Simulation summary

When Sn substituting for Al (site 2 of 2) in VFe4Al3 in P4/mmm (1 in 12) is calculated with optB86b-vdW, the D(E) averaged from about 0.4 eV below to about 0.4 eV above E_F is 0.798 states/eV per atom and the largest atomic spin magnetic moment is 0.647 μB.
When a neutral V vacancy (site 1 of 2) in V3Sn in P4/mmm (32-atom cell) is calculated with hybrid DFT (HSE06), the D(E) averaged from about 0.4 eV below to about 0.4 eV above E_F is 0.623 states/eV per atom.
When a neutral Sn interstitial in Ni7Sn8 in P2/m (30-atom cell) is calculated with SOGGA, the D(E) averaged from about 0.4 eV below to about 0.4 eV above E_F is 0.388 states/eV per atom.
We ran DFT (PBEsol) on rhombohedral Li4Pt3Si in No. 155 and found that its D(E) averaged from about 0.4 eV below to about 0.4 eV above E_F is 0.258 states/eV per atom.
When In_{Mo} (site 2 of 2) in hexagonal ZrMo3S8 in No. 187 (1 in 9) is calculated with GFN1-xTB (tight binding), the D(E) averaged from about 0.4 eV below to about 0.4 eV above E_F is 0.290 states/eV per atom.
We ran r2SCAN+SOC on V_{Au}[0] (site 3 of 3) in tetragonal Ba2Au4Ga3Sn in No. 115 (30-atom cell) and found that its D(E) averaged from about 0.4 eV below to about 0.4 eV above E_F is 0.478 states/eV per atom.
We ran r2SCAN+D3(BJ)-ATM on V_{Cu}[0] in hexagonal Nb2Cu3Al in No. 194 (36-atom cell) and found that its D(E) averaged from about 0.4 eV below to about 0.4 eV above E_F is 0.790 states/eV per atom, its spin polarization ratio near the Fermi energy is -38.35 %, its net μ_spin per cell is 10.43 μB and its largest atomic spin magnetic moment is 0.648 μB.
We ran DFT (r2SCAN) on V_{Zn}[0] (12-fold site) in orthorhombic Mg2Ir3Zn3 in No. 38 (24-atom cell) and found that its D(E) averaged from about 0.4 eV below to about 0.4 eV above E_F is 0.622 states/eV per atom.
When V_{In}[0] in cubic MnCo4In in No. 216 (24-atom cell) is calculated with vdW-DF-cx, the D(E) averaged from about 0.4 eV below to about 0.4 eV above E_F is 1.196 states/eV per atom, the spin polarization ratio near the Fermi energy is -58.02 % and the largest atomic spin magnetic moment is 3.453 μB.
We ran SOGGA on Re_{Mo} (14-fold site) in rhombohedral TiNb2Mo4Al in No. 166 (1 in 16) and found that its D(E) averaged from about 0.4 eV below to about 0.4 eV above E_F is 0.932 states/eV per atom.
When hexagonal scandium monosulfide(11-20) surface in No. 194 (3.6 Å film) is calculated with DFT (LDA), the D(E) averaged from about 0.4 eV below to about 0.4 eV above E_F is 0.656 states/eV per atom.
When orthorhombic Sc2IrInO8 in No. 65 is calculated with TM, the D(E) averaged from about 0.4 eV below to about 0.4 eV above E_F is 0.424 states/eV per atom.